Calculated properties

- As dangling bond (backed by two Ga and one As) with added OH near the interface of Al2O3 on As-terminated GaAs(001), 1.2 Å into the GaAs from interface 2, the lower As-terminated (001) face of GaAs against Al2O3: DFT-r2SCAN (remark: one site in one model; shallow levels aren't counted; a lower structure may be missing; the passivant doesn't stay bonded at the defect; the defect moves or rebonds away from this site; its depth differs with its charge) stable charge across the gap of GaAs -2 e
- Ga dangling bond with three As back-bonds plus an added Cl atom near the interface between HfO2 and GaAs(110), 0.9 Å into the GaAs from interface 2, the lower (110) face of GaAs against HfO2: DFT-r2SCAN (remark: one site in one model; shallow levels aren't counted; a lower structure may be missing; the passivant also bonds to other atoms) stable charge across the gap of GaAs 0.00 e